Simulation summary

Task: estimate the r2SCAN result for rhombohedral TaO<sub>2</sub>F (R32) (remark: with most of the surface rearranged).
Answer: equilibrium crystal shape (ECS) elongation 1, Wulff shape flatness 1.09, average surface energy γ<sub>avg</sub> of the Wulff particle 0.92 J/m2, energy of formation for a particle 5 nanometres in size -3.145 eV per atom and Wadell sphericity of the Wulff polyhedron 0.95

Task: estimate the r2SCAN result for orthorhombic In<sub>2</sub>Mo<sub>3</sub>O<sub>12</sub>.
Answer: equilibrium crystal shape (ECS) elongation 1.06, Wulff shape flatness 1.24, percentage area of the main crystallographic form in the equilibrium habit 37 %, average surface energy γ<sub>avg</sub> of the Wulff particle 0.52 J/m2, energy of formation for a particle 5 nanometres in size -1.962 eV per atom and Wadell sphericity of the Wulff polyhedron 0.89